Simulation summary

We ran HSE06 on a near-interface hydrogen interstitial in a-Al2O3/bixbyite-In2O3(001) (1.3 Å into the bixbyite In2O3 from interface 2, bonded to 1 O at charge +1, bonded to 1 In at charge -1) (remark: one site in one model; one charge is only metastable; its depth differs with its charge; this method missed its lab check) and found that its (+1/-1) charge-transition level measured from the valence-band top of bixbyite In2O3 is 3.96 eV, its transition level below conduction band of bixbyite In2O3 (+1/-1) is -1.35 eV, its (+1/-1) charge transition level above the VBM of amorphous Al2O3 is 3.50 eV and its (+1/-1) charge transition level below the CBM of amorphous Al2O3 is 1.94 eV.